Relaxed structures from a DFT study of interstitial Zn at the Frank partial of vacancy type in Si (Fd-3m)

They can include metastable forms and reference structures, such as a clean host or a free molecule. Learned potentials proposed many of the starting structures, and made any amorphous part.

The defect in the dipole's cell (Si616Zn), relaxed in r2SCAN:
617
Lattice="21.269 -20.057 -2.2998 19.0102 20.057 1.6686 0 0 15.3992" pbc="T T T"
Si 34.036 -6.077 -0.581
Si 34.051 -3.689 -0.599
Si 36.277 -2.797 -0.61
Si 31.856 -7.074 -0.533
Si 29.559 -3.109 -0.52
Si 22.982 -13.388 -0.356
Si 23.015 -11.036 -0.359
Si 29.706 -10.609 -0.436
Si 25.245 -10.165 -0.385
Si 25.28 -7.805 -0.383
Si 20.734 -7.296 -0.35
Si 27.471 -6.8 -0.416
Si 27.496 -4.419 -0.389
Si 18.606 -1.137 -0.368
Si 18.418 -17.286 -0.338
Si 20.693 -16.528 -0.344
Si 20.725 -14.178 -0.339
Si 16.144 -13.344 -0.307
Si 16.177 -10.972 -0.297
Si 18.463 -10.349 -0.327
Si 18.492 -8.026 -0.334
Si 14.016 -6.876 -0.294
Si 20.739 -4.985 -0.346
Si 14.036 -4.543 -0.329
Si 16.343 -4.168 -0.342
Si 22.945 -4.203 -0.347
Si 22.822 -1.914 -0.277
Si 11.752 -9.702 -0.201
Si 11.725 -7.316 -0.167
Si 24.951 -1.096 -0.201
Si 7.351 -6.041 -0.089
Si 24.895 1.169 -0.098
Si 7.387 -3.627 -0.044
Si 9.658 -2.882 -0.047
Si 2.816 -0.378 0.047
Si 7.31 0.439 0.133
Si 9.545 -0.349 0.244
Si 29.047 1.112 0.738
Si 33.168 -0.53 1.206
Si 13.184 -1.369 1.274
Si 39.697 -0.381 1.309
Si 37.449 0.386 1.292
Si 30.39 3.109 1.317
Si 32.781 3.588 1.343
Si 30.715 -6.344 1.391
Si 30.735 -3.907 1.405
Si 32.972 -2.937 1.355
Si 15.463 -1.142 1.431
Zn 30.902 -0.531 1.447
Si 32.867 6.04 1.394
Si 26.357 -13.265 1.543
Si 26.385 -10.891 1.534
Si 28.568 -9.896 1.495
Si 28.605 -7.51 1.496
Si 15.438 1.123 1.529
Si 28.529 7.401 1.471
Si 28.506 9.777 1.509
Si 21.846 -17.289 1.578
Si 24.106 -16.492 1.572
Si 17.291 -14.138 1.608
Si 24.127 -14.131 1.565
Si 19.572 -13.432 1.588
Si 19.607 -11.092 1.592
Si 21.863 -10.323 1.569
Si 15.099 -10.094 1.635
Si 21.891 -7.989 1.57
Si 15.103 -7.749 1.624
Si 17.393 -7.242 1.593
Si 24.12 -7.147 1.552
Si 17.421 -4.944 1.582
Si 24.128 -4.817 1.571
Si 19.64 -4.226 1.579
Si 26.326 -3.885 1.576
Si 12.965 -3.654 1.594
Si 19.626 -1.92 1.563
Si 21.771 -1.146 1.623
Si 17.546 1.945 1.6
Si 23.93 4.207 1.632
Si 26.226 4.601 1.574
Si 26.245 6.933 1.579
Si 21.774 8.047 1.641
Si 21.79 10.365 1.642
Si 24.068 10.996 1.602
Si 24.086 13.355 1.619
Si 12.827 -10.643 1.703
Si 26.189 -1.58 1.712
Si 21.732 1.156 1.668
Si 17.353 4.223 1.675
Si 12.767 4.412 1.74
Si 19.549 5.006 1.658
Si 19.539 7.313 1.669
Si 14.984 7.797 1.715
Si 15.017 10.156 1.721
Si 17.243 11.039 1.686
Si 17.274 13.391 1.689
Si 19.528 14.188 1.663
Si 19.559 16.538 1.673
Si 21.831 17.296 1.662
Si 8.405 -6.981 1.82
Si 10.652 -6.362 1.784
Si 10.66 -3.945 1.835
Si 23.876 1.936 1.791
Si 12.795 6.788 1.759
Si 10.558 10.581 1.779
Si 3.97 -3.545 1.91
Si 6.242 -2.796 1.898
Si 3.984 2.801 1.947
Si 10.686 3.139 1.937
Si 6.221 3.657 1.939
Si 6.23 6.05 1.916
Si 8.41 7.045 1.885
Si 6.192 -0.385 2.032
Si 3.955 0.409 1.983
Si 10.564 0.676 2.225
Si 27.969 -0.133 2.354
Si 12.606 -0.121 3.14
Si 36.347 -0.408 3.23
Si 34.115 0.359 3.186
Si 31.858 -7.079 3.321
Si 34.043 -6.09 3.291
Si 34.074 -3.709 3.283
Si 36.291 -2.803 3.251
Si 33.979 2.778 3.255
Si 36.256 3.553 3.25
Si 31.849 7.023 3.339
Si 29.705 -10.61 3.416
Si 27.45 -6.883 3.446
Si 29.588 -3.44 3.414
Si 16.462 -1.903 3.375
Si 29.761 -1.113 3.398
Si 14.223 1.58 3.445
Si 29.566 4.058 3.355
Si 29.593 6.454 3.386
Si 18.412 -17.287 3.506
Si 20.688 -16.531 3.502
Si 20.72 -14.183 3.509
Si 22.976 -13.398 3.493
Si 16.165 -13.331 3.543
Si 23.006 -11.05 3.491
Si 18.468 -10.346 3.522
Si 25.234 -10.193 3.467
Si 18.491 -8.026 3.515
Si 25.262 -7.845 3.473
Si 20.732 -7.3 3.498
Si 20.73 -4.992 3.502
Si 14.035 -4.547 3.519
Si 27.467 -4.54 3.491
Si 16.341 -4.171 3.505
Si 22.932 -4.216 3.498
Si 22.797 -1.931 3.542
Si 18.606 -1.139 3.475
Si 18.558 1.161 3.525
Si 27.283 3.682 3.512
Si 25.159 7.792 3.514
Si 25.16 10.135 3.516
Si 27.432 10.693 3.454
Si 16.185 -10.966 3.552
Si 11.75 -9.711 3.647
Si 14.014 -6.88 3.554
Si 24.918 -1.112 3.599
Si 20.701 1.937 3.579
Si 13.968 3.862 3.639
Si 20.645 4.243 3.576
Si 16.155 4.815 3.61
Si 22.857 4.972 3.563
Si 16.151 7.141 3.631
Si 22.875 7.27 3.561
Si 18.375 7.995 3.599
Si 18.393 10.327 3.605
Si 20.645 11.104 3.573
Si 13.905 13.246 3.647
Si 20.674 13.442 3.581
Si 16.129 14.13 3.618
Si 22.949 14.151 3.552
Si 16.152 16.493 3.615
Si 18.408 17.299 3.601
Si 11.724 -7.323 3.681
Si 24.887 1.152 3.718
Si 11.659 7.481 3.697
Si 11.696 9.868 3.698
Si 13.876 10.872 3.652
Si 7.349 -6.04 3.76
Si 7.386 -3.626 3.806
Si 9.658 -2.882 3.802
Si 9.551 6.315 3.808
Si 2.814 -0.377 3.894
Si 0.567 0.392 3.874
Si 27.17 1.384 3.906
Si 7.357 2.874 3.867
Si 9.54 3.887 3.855
Si 7.309 0.44 3.983
Si 9.545 -0.348 4.094
Si 13.18 -1.368 5.121
Si 33.011 -0.475 5.095
Si 30.791 0.283 5.05
Si 32.923 -2.919 5.193
Si 39.715 -0.382 5.169
Si 37.475 0.387 5.157
Si 30.594 2.882 5.191
Si 32.864 3.633 5.204
Si 32.9 6.062 5.245
Si 30.748 -6.425 5.295
Si 30.785 -4.04 5.301
Si 15.458 -1.14 5.275
Si 28.529 7.384 5.332
Si 21.844 -17.29 5.427
Si 24.104 -16.493 5.422
Si 24.126 -14.133 5.416
Si 19.579 -13.429 5.44
Si 26.357 -13.269 5.396
Si 19.609 -11.09 5.443
Si 26.385 -10.897 5.388
Si 21.864 -10.323 5.42
Si 28.571 -9.913 5.358
Si 21.887 -7.99 5.421
Si 28.61 -7.534 5.362
Si 17.391 -7.245 5.442
Si 24.113 -7.148 5.402
Si 17.416 -4.947 5.432
Si 24.111 -4.819 5.421
Si 19.634 -4.229 5.427
Si 26.298 -3.877 5.413
Si 12.964 -3.654 5.442
Si 19.625 -1.923 5.405
Si 15.434 1.125 5.372
Si 17.542 1.947 5.441
Si 26.223 4.576 5.441
Si 26.246 6.914 5.427
Si 28.506 9.765 5.362
Si 24.067 10.995 5.448
Si 17.302 -14.131 5.461
Si 15.098 -10.098 5.485
Si 15.101 -7.752 5.474
Si 26.098 -1.574 5.546
Si 21.772 -1.151 5.459
Si 21.713 1.149 5.512
Si 17.35 4.224 5.522
Si 23.926 4.189 5.487
Si 19.547 5.007 5.504
Si 19.536 7.314 5.517
Si 21.771 8.048 5.489
Si 21.788 10.366 5.49
Si 17.24 11.039 5.536
Si 17.273 13.391 5.539
Si 24.085 13.355 5.466
Si 19.526 14.189 5.512
Si 19.558 16.538 5.523
Si 21.829 17.299 5.509
Si 12.824 -10.647 5.553
Si 10.652 -6.364 5.631
Si 23.856 1.915 5.611
Si 12.767 4.412 5.59
Si 12.793 6.788 5.609
Si 14.983 7.797 5.565
Si 15.015 10.156 5.572
Si 10.56 10.578 5.633
Si 8.405 -6.981 5.668
Si 10.659 -3.946 5.683
Si 6.241 -2.793 5.747
Si 8.409 7.045 5.736
Si 3.968 -3.539 5.757
Si 3.951 0.409 5.833
Si 3.983 2.8 5.797
Si 10.686 3.14 5.786
Si 6.22 3.657 5.789
Si 6.229 6.049 5.767
Si 6.19 -0.383 5.881
Si 27.715 0.131 5.879
Si 10.569 0.677 6.076
Si 29.722 -0.689 6.884
Si 12.612 -0.121 6.992
Si 34.107 0.387 7.026
Si 34.041 -6.075 7.14
Si 34.056 -3.677 7.123
Si 29.594 -3.173 7.14
Si 36.285 -2.801 7.099
Si 36.337 -0.406 7.07
Si 34.015 2.805 7.117
Si 36.283 3.561 7.11
Si 31.881 -7.118 7.209
Si 16.455 -1.903 7.219
Si 29.605 3.969 7.156
Si 29.608 6.397 7.214
Si 31.853 7.019 7.186
Si 22.983 -13.389 7.344
Si 23.015 -11.038 7.341
Si 29.709 -10.621 7.276
Si 25.245 -10.169 7.316
Si 25.28 -7.81 7.319
Si 20.727 -7.303 7.349
Si 27.472 -6.813 7.287
Si 27.505 -4.435 7.308
Si 22.917 -4.22 7.349
Si 18.597 -1.139 7.315
Si 14.231 1.579 7.297
Si 27.431 10.691 7.3
Si 18.424 -17.282 7.364
Si 20.697 -16.527 7.357
Si 20.726 -14.177 7.361
Si 16.17 -13.325 7.394
Si 16.187 -10.962 7.403
Si 18.469 -10.345 7.372
Si 18.488 -8.027 7.366
Si 14.013 -6.88 7.403
Si 20.719 -4.996 7.353
Si 14.033 -4.546 7.369
Si 16.339 -4.171 7.355
Si 22.758 -1.938 7.397
Si 18.542 1.161 7.37
Si 20.681 1.937 7.42
Si 27.299 3.684 7.367
Si 20.637 4.243 7.423
Si 22.849 4.97 7.408
Si 22.871 7.268 7.407
Si 25.156 7.79 7.354
Si 18.372 7.995 7.447
Si 25.158 10.134 7.359
Si 20.642 11.105 7.421
Si 20.672 13.443 7.43
Si 22.946 14.158 7.396
Si 11.75 -9.709 7.495
Si 11.723 -7.321 7.53
Si 24.867 -1.117 7.452
Si 13.967 3.861 7.489
Si 16.153 4.813 7.458
Si 16.149 7.14 7.481
Si 11.659 7.479 7.55
Si 18.391 10.327 7.454
Si 13.878 10.863 7.511
Si 13.912 13.235 7.511
Si 16.132 14.126 7.473
Si 16.161 16.489 7.473
Si 18.414 17.297 7.456
Si 7.349 -6.032 7.604
Si 9.66 -2.88 7.65
Si 24.831 1.15 7.565
Si 11.697 9.866 7.554
Si 7.387 -3.621 7.652
Si 0.573 0.391 7.733
Si 27.107 1.395 7.701
Si 7.358 2.874 7.718
Si 9.541 3.886 7.706
Si 9.551 6.314 7.66
Si 2.819 -0.378 7.751
Si 7.311 0.44 7.832
Si 9.547 -0.347 7.942
Si 30.736 0.356 8.832
Si 32.971 -0.434 8.919
Si 32.91 -2.875 9.036
Si 13.191 -1.367 8.974
Si 39.703 -0.382 9.019
Si 37.456 0.389 9.005
Si 30.717 -6.334 9.105
Si 30.73 -3.897 9.077
Si 15.472 -1.141 9.132
Si 30.602 2.91 9.053
Si 32.872 3.652 9.056
Si 32.905 6.073 9.097
Si 26.358 -13.261 9.246
Si 26.387 -10.886 9.237
Si 28.569 -9.891 9.201
Si 28.609 -7.502 9.2
Si 24.115 -7.142 9.249
Si 26.305 -3.863 9.246
Si 15.44 1.124 9.227
Si 28.536 7.369 9.158
Si 28.509 9.757 9.201
Si 21.848 -17.288 9.281
Si 24.107 -16.49 9.274
Si 17.303 -14.127 9.312
Si 24.129 -14.128 9.267
Si 19.581 -13.426 9.291
Si 19.611 -11.087 9.293
Si 21.866 -10.319 9.27
Si 15.099 -10.093 9.335
Si 21.888 -7.987 9.269
Si 15.1 -7.749 9.324
Si 17.389 -7.244 9.293
Si 17.413 -4.946 9.283
Si 24.116 -4.814 9.262
Si 19.63 -4.229 9.279
Si 12.967 -3.652 9.293
Si 19.594 -1.923 9.254
Si 21.73 -1.147 9.304
Si 17.549 1.944 9.3
Si 23.924 4.198 9.33
Si 26.225 4.599 9.275
Si 26.244 6.932 9.268
Si 21.767 8.048 9.335
Si 21.786 10.367 9.337
Si 24.06 11.014 9.281
Si 24.082 13.368 9.307
Si 12.825 -10.637 9.403
Si 26.066 -1.571 9.385
Si 21.676 1.153 9.358
Si 17.346 4.221 9.371
Si 12.768 4.412 9.442
Si 19.539 5.006 9.35
Si 19.533 7.313 9.365
Si 14.984 7.794 9.419
Si 15.018 10.152 9.428
Si 17.242 11.037 9.389
Si 17.275 13.389 9.393
Si 19.528 14.188 9.364
Si 19.56 16.537 9.377
Si 21.832 17.296 9.363
Si 8.406 -6.97 9.509
Si 10.654 -6.357 9.48
Si 10.662 -3.941 9.533
Si 23.809 1.928 9.451
Si 12.794 6.789 9.463
Si 10.57 10.551 9.506
Si 3.973 -3.545 9.61
Si 6.244 -2.795 9.598
Si 27.697 0.127 9.631
Si 3.983 2.8 9.648
Si 10.687 3.14 9.637
Si 6.22 3.655 9.641
Si 6.229 6.046 9.62
Si 8.411 7.037 9.592
Si 6.197 -0.385 9.732
Si 3.961 0.408 9.684
Si 10.568 0.676 9.925
Si 29.701 -0.648 10.69
Si 12.611 -0.121 10.841
Si 36.273 -2.794 10.948
Si 36.307 -0.399 10.916
Si 34.063 0.398 10.875
Si 31.849 -7.051 11.033
Si 34.03 -6.054 10.984
Si 34.037 -3.656 10.969
Si 29.581 -3.129 10.989
Si 34.01 2.818 10.971
Si 36.283 3.564 10.963
Si 29.598 4.004 11.003
Si 31.853 7.031 11.035
Si 29.706 -10.604 11.119
Si 27.474 -6.798 11.133
Si 27.505 -4.417 11.148
Si 16.469 -1.899 11.081
Si 14.23 1.578 11.147
Si 29.604 6.425 11.062
Si 27.429 10.708 11.132
Si 18.418 -17.282 11.216
Si 20.694 -16.526 11.208
Si 20.726 -14.176 11.212
Si 22.983 -13.386 11.194
Si 16.171 -13.32 11.244
Si 23.016 -11.034 11.191
Si 18.47 -10.342 11.222
Si 25.246 -10.162 11.165
Si 18.489 -8.024 11.215
Si 25.282 -7.802 11.167
Si 20.728 -7.301 11.198
Si 20.725 -4.995 11.201
Si 14.038 -4.54 11.22
Si 16.344 -4.167 11.208
Si 22.923 -4.218 11.195
Si 22.718 -1.94 11.234
Si 18.615 -1.137 11.187
Si 18.553 1.162 11.233
Si 27.288 3.721 11.194
Si 25.138 7.847 11.169
Si 25.149 10.174 11.192
Si 16.189 -10.957 11.253
Si 11.754 -9.695 11.344
Si 14.018 -6.873 11.254
Si 24.811 -1.108 11.275
Si 20.694 1.94 11.29
Si 13.969 3.859 11.34
Si 20.629 4.246 11.269
Si 16.157 4.809 11.311
Si 22.837 4.973 11.251
Si 16.153 7.135 11.332
Si 22.868 7.274 11.253
Si 18.375 7.992 11.299
Si 18.396 10.324 11.305
Si 20.646 11.103 11.271
Si 20.676 13.441 11.281
Si 16.132 14.13 11.325
Si 22.951 14.151 11.25
Si 16.154 16.493 11.324
Si 18.41 17.298 11.307
Si 11.728 -7.311 11.381
Si 24.79 1.159 11.394
Si 27.06 1.422 11.408
Si 11.663 7.471 11.409
Si 11.704 9.856 11.421
Si 13.878 10.871 11.361
Si 13.908 13.249 11.361
Si 7.351 -6.039 11.457
Si 7.388 -3.626 11.505
Si 9.66 -2.881 11.501
Si 9.553 6.31 11.515
Si 2.824 -0.379 11.595
Si 0.58 0.392 11.573
Si 7.358 2.872 11.569
Si 9.542 3.883 11.558
Si 7.312 0.439 11.684
Si 9.548 -0.349 11.794
Si 30.697 0.418 12.671
Si 13.185 -1.368 12.824
Si 32.934 -0.425 12.777
Si 37.472 0.391 12.833
Si 30.711 -3.86 12.939
Si 32.898 -2.866 12.895
Si 39.713 -0.381 12.854
Si 30.587 2.969 12.906
Si 32.868 3.668 12.907
Si 32.905 6.088 12.949
Si 28.568 -9.884 13.048
Si 28.606 -7.492 13.048
Si 30.706 -6.308 12.962
Si 15.463 -1.14 12.981
Si 26.166 4.731 13.029
Si 28.522 7.434 12.982
Si 28.506 9.8 13.038
Si 21.848 -17.288 13.129
Si 24.107 -16.49 13.122
Si 24.129 -14.128 13.116
Si 19.576 -13.428 13.141
Si 26.358 -13.259 13.094
Si 19.609 -11.089 13.143
Si 26.387 -10.883 13.085
Si 21.864 -10.319 13.12
Si 21.889 -7.986 13.119
Si 17.398 -7.235 13.144
Si 24.115 -7.14 13.098
Si 17.425 -4.938 13.134
Si 24.121 -4.811 13.112
Si 19.644 -4.221 13.132
Si 26.309 -3.859 13.093
Si 12.966 -3.653 13.144
Si 19.638 -1.914 13.125
Si 15.437 1.124 13.079
Si 26.223 7.03 13.075
Si 24.067 10.999 13.146
Si 17.296 -14.132 13.163
Si 15.107 -10.081 13.185
Si 15.109 -7.739 13.175
Si 26.001 -1.574 13.195
Si 21.787 -1.141 13.189
Si 21.723 1.162 13.224
Si 17.546 1.944 13.154
Si 17.352 4.222 13.225
Si 23.909 4.203 13.173
Si 19.547 5.006 13.206
Si 19.537 7.313 13.218
Si 21.772 8.049 13.187
Si 21.789 10.367 13.189
Si 17.246 11.036 13.238
Si 17.279 13.389 13.241
Si 24.086 13.357 13.167
Si 19.531 14.187 13.213
Si 19.562 16.536 13.225
Si 21.833 17.295 13.212
Si 12.835 -10.62 13.254
Si 10.653 -6.36 13.332
Si 27.577 0.144 13.301
Si 23.87 1.927 13.343
Si 12.77 4.405 13.294
Si 12.8 6.778 13.315
Si 14.987 7.792 13.266
Si 15.022 10.15 13.273
Si 10.556 10.594 13.341
Si 8.405 -6.978 13.367
Si 10.66 -3.944 13.384
Si 6.243 -2.797 13.448
Si 8.41 7.048 13.438
Si 3.972 -3.545 13.46
Si 3.956 0.409 13.534
Si 3.985 2.801 13.498
Si 10.687 3.136 13.488
Si 6.221 3.658 13.49
Si 6.23 6.051 13.468
Si 6.193 -0.386 13.582
Si 10.567 0.674 13.777
Si 29.519 -0.597 14.444
Si 36.336 -0.4 14.736
Si 12.609 -0.123 14.692
Si 34.108 0.394 14.684
Si 33.991 2.803 14.819
Si 36.268 3.561 14.817
Si 29.546 4.17 14.793
Si 16.462 -1.9 14.927
Si 27.23 3.944 14.918
Si 29.593 6.533 14.884
Si 31.859 7.053 14.885
Si 14.228 1.576 14.999
Si 27.1 1.674 14.966
Si 27.431 10.697 14.996
Si 18.558 1.162 15.082
Si 20.701 1.938 15.139
Si 20.641 4.244 15.127
Si 22.851 4.976 15.108
Si 22.873 7.274 15.107
Si 25.156 7.804 15.057
Si 25.157 10.143 15.065
Si 20.647 11.103 15.123
Si 20.676 13.441 15.132
Si 22.951 14.151 15.103
Si 13.971 3.858 15.192
Si 16.157 4.812 15.162
Si 16.154 7.138 15.182
Si 11.66 7.48 15.247
Si 18.377 7.993 15.15
Si 11.698 9.867 15.249
Si 18.397 10.325 15.156
Si 13.878 10.869 15.2
Si 13.908 13.243 15.193
Si 16.131 14.13 15.167
Si 16.153 16.494 15.166
Si 18.41 17.299 15.151
Si 0.569 0.392 15.424
Si 7.358 2.873 15.417
Si 9.541 3.885 15.405
Si 9.552 6.313 15.358
